Computed values

According to GGA-PBEsol, GePt4Si2SnSr2 (space group P-4m2, tetragonal) ((1+1) SL) (remark: doubtful: the cells may differ in a second way, such as a distortion that only some of them made, so their differences needn't come from the stated change) has a density of states within about 0.4 eV of the Fermi level of 0.459 states/eV per atom.